Computed values

[r2SCAN+rVV10] Ti3Ge (space group Cmcm): density of states within about 0.2 eV of the Fermi energy = 0.743 states/eV per atom